| formula | symmetry | method | result |
|---|---|---|---|
| AcVO4 | I4_1/amd | r²SCAN+rVV10 | mass density 5.85 g/cm^3; E_compound − E_competing phases -245 meV/atom; atomization energy per atom 6.68 eV per atom |
| Tb5SnTe5 | Cm | r²SCAN+rVV10 | mass density 7.37 g/cm^3; E_compound − E_competing phases 39 meV/atom; Fermi-level density of states 0.23 per eV per atom |